First-principles data

With r²SCAN+rVV10, we obtain for the band of the wag of CH2 bonded to two C (mixed with the C-C stretch of CH2 bonded to two C; C-C stretch of CH bonded to two C and Ir; the lower in wavenumber of 2 such; one mode per cell) at the reacting site after the step O-H* + Ir(MeCp)(chd) → O-Ir(chd)* + MeCpH (chd = 1,3-cyclohexadiene) on low-cristobalite SiO2(101) (single-silanol coverage: 4.9 nm⁻²) (lateral cell size 1.6 nm²) (remark: the product may have lower forms) a participation of the named motion in the band of 37 %.